With r²SCAN, of the electrons alone, at long wavelengths, we obtain for monoclinic Bi(TeO3)F (P2_1) a n_max − n_min of 0.138 and an index of refraction of 2.136.

Calculations on HfTaTc (Cmcm) with anisotropic Eliashberg theory in PBEsol yield a Tc obtained by solving the anisotropic Eliashberg equations of 1.1 K.

Calculations on tetragonal PdO (P42/mmc) with HSE yield a calculated direct band gap of 0.97 eV, a mass density of 8.22 g cm⁻³ and an energy relative to competing phases of -211 meV/atom. In the lab, it shows an optical gap of 0.6 eV (298 K, diffuse reflectance) and a density of 8.3 g/cm³.

Calculations on KSnGeH (P3m1) with G0W0@r²SCAN (with r²SCAN's spin-orbit coupling added) yield a minimum vertical band gap from one-shot GW with spin-orbit coupling of 1.06 eV and a calculated offset of the smallest direct gap above the band gap in G0W0 with SOC of 0.00 eV.

With r²SCAN, we obtain for tetragonal BaCu2As2 (I4/mmm) a volume per atom of 20.8 Å³/atom.

Calculations on TlBaScBr6 (P-1) with r²SCAN yield an optical dielectric constant calculated with r2SCAN of 3.87.

Calculations on tetragonal Li4NiZnSi2 (P-4m2) with GGA-PBE yield a mass density of 3.43 g cm⁻³, an energy relative to competing phases of 6 meV/atom, an energy of cohesion of 3.01 eV/atom and a total DOS at the Fermi energy of 0.30 per eV per atom.

With DD-r²SCANH with spin-orbit coupling, we obtain for hexagonal gallium monosulfide a calculated bandgap energy of 2.80 eV. Experiment gives it a band gap of 2.5 eV.

Calculations on BaSn4 (P6/mmm) with r²SCAN, from the optical spectrum yield a Drude plasma frequency of 4.94 eV.

Calculations on rhombohedral KBi(CO3)2 (R-3) with DD-r²SCANH with spin-orbit coupling yield a difference between the lowest direct and fundamental band gaps (E_dir − Eg) in DD-r2SCANH of 0.08 eV.

Calculations on trigonal Sn4Sb5Te3 (P-3m1) with r²SCAN+rVV10 yield a mass density of 6.74 g cm⁻³, an energy relative to competing phases of 40 meV/atom, an energy of cohesion of 3.05 eV/atom and a total DOS at the Fermi energy of 0.42 per eV per atom.

With r²SCAN, we obtain for trigonal NiThS2 (P3m1) a magnetization M of 0.00 Bohr magnetons per atom.